Simulation summary

Q: What does DFT (r2SCAN) give for CoNi5Zn6 (Cmmm)?
A: The electrons per atom (filled shells, Co 3d) is 8.1, the band centre from the Fermi level (filled shells, Co 3d) is -1.89 eV, the electrons per atom (filled shells, Ni 3d) is 9.1, the band centre from the Fermi level (filled shells, Ni 3d) is -1.77 eV, the electrons per atom (filled shells, Zn 3d) is 10 and the band centre from the Fermi level (filled shells, Zn 3d) is -7.39 eV.

Q: What does DFT (r2SCAN) give for GaTaO4 (Pbcn)?
A: The electron effective mass is 0.87 electron masses.

Q: What does DFT (r2SCAN) give for TaCoB (Pnma)?
A: The calculated band gap with spin-orbit coupling is 0.00 eV.

Task: estimate the DFT (r2SCAN) result for Ta5Ru3 (Cmmm).
Answer: electrons per atom (filled shells, Ta 5d) 3.9, band centre from the Fermi level (filled shells, Ta 5d) -3.10 eV, electrons per atom (filled shells, Ru 4d) 7.3 and band centre from the Fermi level (filled shells, Ru 4d) -3.61 eV

Q: What does DFT (r2SCAN) give for HfZr2Ni2 (P4/mbm)?
A: The mean Bader charge (Hf) is 0.62 e, the mean Bader charge (Zr) is 1.30 e and the mean Bader charge (Ni) is -1.61 e.

Q: What does r²SCAN+rVV10 give for BaIn3Bi3 (R-3)?
A: The mean Bader basin volume (Ba) is 29.5 Å³, the mean Bader basin volume (In) is 30.1 Å³ and the mean Bader basin volume (Bi) is 43.5 Å³.

Q: What does r²SCAN+rVV10 give for Na2OsBr6 (P2_1/c)?
A: The largest spin moment within a sphere is 1.24 μB and the best other order less best altermagnet is -4.1 meV per magnetic atom.

Task: estimate the DFT (r2SCAN) result for Pb2HgO2(SO4) (C2).
Answer: calculated least direct gap with spin-orbit coupling 3.07 eV